Formula; Case; Functional; Remark; Result
elementary step W(CH2)(CH3)5* + * → W(CH3)5* + CH2* on tetragonal WSi2(112) with Si termination; -; harmonic transition-state theory on r2SCAN+rVV10//rev-vdW-DF2; "the same calculation in rev-vdW-DF2 missed its lab check on barriers; the surface itself rearranges; the barrier may be far too high, as the path may not begin at the reactant's lowest pose; no saddle, as the path falls straight to the products"; "log10 of the forward rate constant in s⁻¹ (200 °C) 9.1; log10 of the forward rate constant in s⁻¹ (300 °C) 9.4; log10 of the forward rate constant in s⁻¹ (400 °C) 9.6; log10 of the backward rate constant in s⁻¹ (300 °C, per site at unit coverages) 5.6"
process MoO2(NH3)Cl(a) → MoO2(HCl)(NH2)(a) on a β-Mo2N(001) slab terminated by Mo/N; -; harmonic transition-state theory on r2SCAN+rVV10//rev-vdW-DF2; "the same calculation in rev-vdW-DF2 missed its lab check on barriers; only an estimate, as no saddle converged"; "log10 of the forward rate constant in s⁻¹ (200 °C) -3.5; log10 of the forward rate constant in s⁻¹ (300 °C) -0.5; log10 of the forward rate constant in s⁻¹ (400 °C) 1.6"
reaction Ti(CH3)2Cp2* → Ti(CH3)2(Cp)* + (Cp)* on Si-terminated C54-TiSi2(111); -; harmonic transition-state theory on optB88-vdW//rev-vdW-DF2; "the same calculation in rev-vdW-DF2 missed its lab check on barriers; a much lower path may exist; DFT didn't follow the whole path"; "log10 of the forward rate constant in s⁻¹ (200 °C) 1.8; log10 of the forward rate constant in s⁻¹ (300 °C) 3.8; log10 of the forward rate constant in s⁻¹ (400 °C) 5.2; log10 of the reaction probability per collision from the gas (300 °C) -6.9"
reaction Ru(PhEt)(chd)* → Ru(chd)* + PhEt* on Ru(0001) precovered with 5.0 O per nm²; 1.59 nm² cell, PhEt: ethylbenzene, chd: 1,3-cyclohexadiene; harmonic transition-state theory on rev-vdW-DF2; "this method missed its lab check on clean surfaces' barriers; DFT didn't follow the whole path; the saddle is mainly another motion than the bond's breaking; may be too fast, as any rise to the separated fragments isn't counted"; "log10 of the forward rate constant in s⁻¹ (200 °C) 2.0; log10 of the forward rate constant in s⁻¹ (300 °C) 3.9; log10 of the forward rate constant in s⁻¹ (400 °C) 5.3"
reaction AlH3F* + RuF4* → RuHF4* + AlH2F* on the Al-terminated RuAl(100) surface; -; harmonic transition-state theory on RPBE//rev-vdW-DF2; the barrier may be too low, as DFT didn't follow the whole path; "log10 of the forward rate constant in s⁻¹ (200 °C, per site at unit coverages) -6.3; log10 of the forward rate constant in s⁻¹ (300 °C, per site at unit coverages) -2.8; log10 of the forward rate constant in s⁻¹ (400 °C, per site at unit coverages) -0.4; log10 of the backward rate constant in s⁻¹ (300 °C, per site at unit coverages) 3.5"
surface reaction SiN(ads) → N(ads) + Si(ads) on Al/Ni-terminated NiAl(110); -; harmonic transition-state theory on RPBE//rev-vdW-DF2; -; "log10 of the forward rate constant in s⁻¹ (200 °C) 2.1; log10 of the forward rate constant in s⁻¹ (300 °C) 4.1; log10 of the forward rate constant in s⁻¹ (400 °C) 5.4; log10 of the backward rate constant in s⁻¹ (300 °C, per site at unit coverages) 7.9"
decomposition of surface-bound Al(CH3)3 to surface-bound Al(CH3)2 and CH3 on aluminum-terminated Al3Ta(110); -; harmonic transition-state theory on RPBE//rev-vdW-DF2; the saddle is mainly another motion than the bond's breaking; "log10 of the forward rate constant in s⁻¹ (200 °C) 9.8; log10 of the forward rate constant in s⁻¹ (300 °C) 10.3; log10 of the forward rate constant in s⁻¹ (400 °C) 10.7; log10 of the backward rate constant in s⁻¹ (300 °C, per site at unit coverages) 8.8; log10 of the reaction probability per collision from the gas (300 °C) -6.2"
reaction Al(CH3CH(CH2)CH3)2(CH3CH(CH3)O)* → Al(CH3CH(CH2)CH3)(CH3CH(CH3)O)* + CH3CH(CH2)CH3* on Al-terminated Al3Ti(110); -; harmonic transition-state theory on rev-vdW-DF2; "this method missed its lab check on barriers; no saddle, as the path falls straight to the products"; "log10 of the forward rate constant in s⁻¹ (200 °C) 11.9; log10 of the forward rate constant in s⁻¹ (300 °C) 11.9; log10 of the forward rate constant in s⁻¹ (400 °C) 11.9; log10 of the backward rate constant in s⁻¹ (300 °C, per site at unit coverages) 9.7; log10 of the reaction probability per collision from the gas (300 °C) 0.0"
the reaction SiH3SiH2* → SiH3* + SiH2* on Ni-terminated δ-Ni2Si(100) (axes b < a < c); -; harmonic transition-state theory on rev-vdW-DF2; "this method missed its lab check on barriers; a bond is so stretched that an adsorbate may be little more than its pieces; the barrier may be too low, as DFT didn't follow the whole path"; "log10 of the forward rate constant in s⁻¹ (200 °C) 9.0; log10 of the forward rate constant in s⁻¹ (300 °C) 9.6; log10 of the forward rate constant in s⁻¹ (400 °C) 10.0"
SiCl2OC(CH3)(CHC(CH3)(O))(a) → acac(a) + SiCl2(a) on NiSi (111) with Ni/Si termination; acac: acetylacetonate; harmonic transition-state theory on rev-vdW-DF2; "this method missed its lab check on barriers; the surface itself rearranges"; "log10 of the forward rate constant in s⁻¹ (200 °C) 2.7; log10 of the forward rate constant in s⁻¹ (300 °C) 4.7; log10 of the forward rate constant in s⁻¹ (400 °C) 6.1"
H–N bond scission of NH* to H* + N* over Cu(111); -; harmonic transition-state theory on r2SCAN+rVV10//rev-vdW-DF2; the same calculation in rev-vdW-DF2 missed its lab check on barriers; "log10 of the forward rate constant in s⁻¹ (200 °C) -8.1; log10 of the forward rate constant in s⁻¹ (300 °C) -4.4; log10 of the forward rate constant in s⁻¹ (400 °C) -1.7; log10 of the backward rate constant in s⁻¹ (300 °C, per site at unit coverages) 5.1"
cyclo[CH(SiH)CHCHCHCH](ads) → cyclo[CH(Si)CHCHCHCH](ads) + H(ads) over Si-terminated CoSi2 (111); -; harmonic transition-state theory on rev-vdW-DF2; this method missed its lab check on barriers; "log10 of the forward rate constant in s⁻¹ (200 °C) 3.7; log10 of the forward rate constant in s⁻¹ (300 °C) 5.3; log10 of the forward rate constant in s⁻¹ (400 °C) 6.4; log10 of the backward rate constant in s⁻¹ (300 °C, per site at unit coverages) 3.8"
surface reaction Ti(NH3)F_ads → TiF_ads + NH3_ads at the N/Ti-terminated (100) surface of TiN; -; harmonic transition-state theory on optB88-vdW//rev-vdW-DF2; the same calculation in rev-vdW-DF2 missed its lab check on barriers; "log10 of the forward rate constant in s⁻¹ (200 °C) 6.9; log10 of the forward rate constant in s⁻¹ (300 °C) 8.0; log10 of the forward rate constant in s⁻¹ (400 °C) 8.7"
CH2C(CH)N_ads → CH2CCH_ads + N_ads on aluminum-terminated theta-phase CuAl2(001); -; harmonic transition-state theory on rev-vdW-DF2; "this method missed its lab check on barriers; the surface itself rearranges"; "log10 of the forward rate constant in s⁻¹ (200 °C) -0.3; log10 of the forward rate constant in s⁻¹ (300 °C) 2.2; log10 of the forward rate constant in s⁻¹ (400 °C) 3.9"
the reaction CH2CHCHN(CH2)CH2* → CH2NCH2* + CH2CHCH* on Si-terminated NiSi2(111); -; harmonic transition-state theory on rev-vdW-DF2; this method missed its lab check on barriers; "log10 of the forward rate constant in s⁻¹ (200 °C) -0.2; log10 of the forward rate constant in s⁻¹ (300 °C) 2.2; log10 of the forward rate constant in s⁻¹ (400 °C) 4.0; log10 of the backward rate constant in s⁻¹ (300 °C, per site at unit coverages) 0.8"
the reaction HCN* → CN* + H* on Si-terminated IrSi(011) (axes b < a < c); -; harmonic transition-state theory on RPBE//rev-vdW-DF2; -; "log10 of the forward rate constant in s⁻¹ (200 °C) 3.4; log10 of the forward rate constant in s⁻¹ (300 °C) 5.2; log10 of the forward rate constant in s⁻¹ (400 °C) 6.4; log10 of the backward rate constant in s⁻¹ (300 °C, per site at unit coverages) 4.9; log10 of the reaction probability per collision from the gas (300 °C) -6.3"
decomposition CH2NH* → CH2N* + H* over Al-terminated γ-TiAl(110); -; harmonic transition-state theory on optB88-vdW//rev-vdW-DF2; the same calculation in rev-vdW-DF2 missed its lab check on barriers; "log10 of the forward rate constant in s⁻¹ (200 °C) 10.3; log10 of the forward rate constant in s⁻¹ (300 °C) 10.9; log10 of the forward rate constant in s⁻¹ (400 °C) 11.4; log10 of the backward rate constant in s⁻¹ (300 °C, per site at unit coverages) -0.2; log10 of the reaction probability per collision from the gas (300 °C) 0.0"
reaction Al(N(CH3)2)2(MeCp)* → Al(N(CH3)2)2* + (MeCp)* on Al/Sc-terminated Al3Sc(111); -; harmonic transition-state theory on r2SCAN+rVV10//rev-vdW-DF2; the same calculation in rev-vdW-DF2 missed its lab check on barriers; "log10 of the forward rate constant in s⁻¹ (200 °C) 10.0; log10 of the forward rate constant in s⁻¹ (300 °C) 10.7; log10 of the forward rate constant in s⁻¹ (400 °C) 11.2; log10 of the backward rate constant in s⁻¹ (300 °C, per site at unit coverages) 2.2; log10 of the reaction probability per collision from the gas (300 °C) 0.0"
dissociation of adsorbed cyclo[CH(O)CHCHCHCHCH] into adsorbed C6H6 and O on the Mo(110) surface; -; harmonic transition-state theory on RPBE//rev-vdW-DF2; -; "log10 of the forward rate constant in s⁻¹ (200 °C) 10.7; log10 of the forward rate constant in s⁻¹ (300 °C) 11.1; log10 of the forward rate constant in s⁻¹ (400 °C) 11.4; log10 of the backward rate constant in s⁻¹ (300 °C, per site at unit coverages) -6.8"
scission of CH3N* into CH3* and N* on the (011) face of PtSi terminated by Si (axes b < a < c); -; harmonic transition-state theory on RPBE//rev-vdW-DF2; the surface itself rearranges; "log10 of the forward rate constant in s⁻¹ (200 °C) -11.6; log10 of the forward rate constant in s⁻¹ (300 °C) -7.3; log10 of the forward rate constant in s⁻¹ (400 °C) -4.3; log10 of the backward rate constant in s⁻¹ (300 °C, per site at unit coverages) -8.6"
reaction Ir(cyclo[CCH2CH2CHCHCH2CH2CH])* → Ir* + cyclo[CCH2CH2CHCHCH2CH2CH]* on Ir(111) precovered with 3.9 O per nm²; surface cell area 1.03 nm²; harmonic transition-state theory on RPBE//rev-vdW-DF2; "the saddle has no imaginary mode on a rigid slab; the layer rearranges into a higher form than its reference, and a lower one may exist; the barrier may be too low, as DFT didn't follow the whole path; DFT didn't follow the whole path"; "log10 of the forward rate constant in s⁻¹ (200 °C) -8.3; log10 of the forward rate constant in s⁻¹ (300 °C) -4.5; log10 of the forward rate constant in s⁻¹ (400 °C) -1.9; log10 of the backward rate constant in s⁻¹ (300 °C, per site at unit coverages) 4.2"
surface reaction cyclo[CH2CH2CH2CH2CH](ads) → cyclo[CH2CH2CH2CHCH](ads) + H(ads) on Ti5Si3(0001) with mixed Si/Ti termination; -; harmonic transition-state theory on RPBE//rev-vdW-DF2; "its magnetic state may differ from rev-vdW-DF2's; the program warned about an electronic state"; "log10 of the forward rate constant in s⁻¹ (200 °C) 4.2; log10 of the forward rate constant in s⁻¹ (300 °C) 5.7; log10 of the forward rate constant in s⁻¹ (400 °C) 6.8; log10 of the backward rate constant in s⁻¹ (300 °C, per site at unit coverages) -0.6"
H atom transfer from adsorbed SiHF to the Si-terminated Mo3Si(110) surface, leaving SiF*; -; harmonic transition-state theory on rev-vdW-DF2; this method missed its lab check on barriers; "log10 of the forward rate constant in s⁻¹ (200 °C) 10.3; log10 of the forward rate constant in s⁻¹ (300 °C) 10.9; log10 of the forward rate constant in s⁻¹ (400 °C) 11.3"
splitting of Rh(CH2CHCH2)(CO)2* into co-products Rh(CO)2* and CH2CHCH2* on the (111) face of rhodium; -; harmonic transition-state theory on optB88-vdW//rev-vdW-DF2; "the same calculation in rev-vdW-DF2 missed its lab check on barriers; DFT didn't follow the whole path"; "log10 of the forward rate constant in s⁻¹ (200 °C) 6.8; log10 of the forward rate constant in s⁻¹ (300 °C) 7.8; log10 of the forward rate constant in s⁻¹ (400 °C) 8.4; log10 of the backward rate constant in s⁻¹ (300 °C, per site at unit coverages) 7.1; log10 of the reaction probability per collision from the gas (300 °C) 0.0"
reaction OH* → H* + O* on Sc/Si-terminated ScSi(010) (axes c < a < b); -; harmonic transition-state theory on RPBE//rev-vdW-DF2; the program warned about an electronic state; "log10 of the forward rate constant in s⁻¹ (200 °C) 1.1; log10 of the forward rate constant in s⁻¹ (300 °C) 3.2; log10 of the forward rate constant in s⁻¹ (400 °C) 4.7; log10 of the backward rate constant in s⁻¹ (300 °C, per site at unit coverages) 1.3"
CH3CH2C(ads) → CH3CHC(ads) + H(ads) on TiSi(210) (Si termination, b < c < a setting); -; harmonic transition-state theory on RPBE//rev-vdW-DF2; -; "log10 of the forward rate constant in s⁻¹ (200 °C) 7.8; log10 of the forward rate constant in s⁻¹ (300 °C) 8.8; log10 of the forward rate constant in s⁻¹ (400 °C) 9.5; log10 of the backward rate constant in s⁻¹ (300 °C, per site at unit coverages) 10.5"
AlClI3* → AlI3* + Cl* on Al/Ir-terminated IrAl(110); -; harmonic transition-state theory on rev-vdW-DF2; "this method missed its lab check on barriers; a bond is so stretched that an adsorbate may be little more than its pieces; the path may rise further; the barrier may be far too high, as the path may not begin at the reactant's lowest pose; only an estimate, as no saddle converged"; "log10 of the forward rate constant in s⁻¹ (200 °C) -3.0; log10 of the forward rate constant in s⁻¹ (300 °C) -0.4; log10 of the forward rate constant in s⁻¹ (400 °C) 1.5"